Calculated properties

Formula, Symmetry, Functional, Electron-phonon resistivity at 300 K [μΩ·cm]
Pd5AlP, P4/mmm, GGA-PBEsol, 13.4